Computed values

When an O vacancy at the 180° domain wall on (100) in polar orthorhombic (Pca2₁) Hf0.5Zr0.5O2 (DW with tetragonal motif retained and polar layers lined up, [001] layered cation order, net defect charge +2 e, frac. coords (0.25, 0.75, 0.25) in the nonpolar parent, O site (CN 3), 51 Å² of DW per defect) is calculated with LDA on r²SCAN+rVV10 geometries (remark: not checked against measurements; the defect changes its form as the wall passes; a layer can be half reversed, so the wall's places are only nominal; the periodic cell distorts the wall's potential step; the wall slides freely from some places; the fixed cell favours places midway through a step; uncorrected for its images' field, which can attract the wall), the binding energy to the wall (positive if they attract) is 0.774 eV.

We ran r²SCAN+rVV10 on a vacancy of O at the 180° domain wall on (100) in tetragonal PbTiO3 (with a and b clamped to SrTiO3, charge +2, defect at (0.5, 0, 0.5) of the non-polar parent's cell, one defect per 65 Å² of wall) (remark: not checked against measurements; uncorrected for its images' field, which can attract the wall) and found that its binding energy to the wall (positive if they attract) is 0.235 eV and its size of its energy difference between the two domains is 0.000 eV.

We ran PBEsol on r²SCAN+rVV10 geometries on Y impurity replacing Hf at the 180° DW on (010) in the polar o-phase (Pca2_1) of HfO2 (defect of charge -1 at (0, 0, 0) in paraelectric parent coordinates, one per 53 Å² of Pbca-like wall, tetragonal pattern inverted, polar layers unshifted) (remark: not checked against measurements; uncorrected for its images' field, which can attract the wall) and found that its binding energy to the wall (positive if they attract) is 0.039 eV and its size of its energy difference between the two domains is 0.001 eV.

We ran r²SCAN on r²SCAN+rVV10 geometries on an O vacancy at the 180° domain wall on (010) in polar orthorhombic (Pca2₁) HfO2 (Pbca-like boundary, tetragonal distortion in antiphase, polar layers in registry, net defect charge 0 e, at reduced coordinates (0.25, 0.25, 0.25) of the nonpolar parent phase, 4-fold O site, one defect every 53 Å² of boundary) (remark: not checked against measurements) and found that its binding energy to the wall (positive if they attract) is 0.006 eV and its size of its energy difference between the two domains is 0.001 eV.

We ran HSE06 on r²SCAN+rVV10 geometries on Si impurity replacing Hf at the 180° DW on (110) in the polar o-phase (Pca2_1) of HfO2 (with the tetragonal pattern reversed and the polar layers in register, charge 0, defect at (0, 0, 0) of the non-polar parent's cell, one defect per 73 Å² of wall) (remark: not checked against measurements; the wall is held partway through a step, so it depends on the defects' spacing) and found that its binding energy to the wall (positive if they attract) is 0.467 eV.

We ran r²SCAN on r²SCAN+rVV10 geometries on Ce impurity replacing Hf at the 180° DW on (010) in the polar o-phase (Pca2_1) of HfO2 (defect of charge 0 at (0, 0, 0) in paraelectric parent coordinates, one per 53 Å² of Pbca-like wall, tetragonal pattern inverted, polar layers unshifted) (remark: not checked against measurements) and found that its binding energy to the wall (positive if they attract) is 0.018 eV and its size of its energy difference between the two domains is 0.000 eV.

We ran LDA on r²SCAN+rVV10 geometries on Al substituting for Hf paired with an O vacancy at the 180° domain wall on (010) in polar orthorhombic (Pca2₁) Hf0.5Zr0.5O2 (with the tetragonal pattern reversed and the polar layers in register, which is locally Pbca, cations ordered in planes that alternate along c, charge +1, defect at (0, 0, 0) and (-0.25, -0.25, 0.25) of the non-polar parent's cell, 3-fold O site, one defect per 53 Å² of wall) (remark: not checked against measurements; uncorrected for its images' field, which can attract the wall) and found that its binding energy to the wall (positive if they attract) is 0.032 eV and its size of its energy difference between the two domains is 0.001 eV.

When F_O at the 90° head-to-tail (101) DW in tetragonal PbTiO3 (+1 charge state, defect on the (0, 0.5, 0.5) site of the nonpolar parent phase's unit cell, one defect for every 89 Å² of wall) is calculated with r²SCAN on r²SCAN+rVV10 geometries (remark: not checked against measurements; the periodic cell distorts the wall's potential step; uncorrected for its images' field, which can attract the wall), the binding energy to the wall (positive if they attract) is 0.035 eV and the size of its energy difference between the two domains is 0.010 eV.